Simulation summary

tetragonal MgScZr (space group P4/nmm) / DFT (r2SCAN) / η of the EFG at Zr 0.00 / Zr NQCC (absolute value) 14.6 MHz / maximum zirconium nuclear quadrupole resonance (NQR) frequency 4.38 MHz
cubic AuCo2Te4 (space group Fd-3m) / DFT (r2SCAN) / η of the EFG at Te 0.00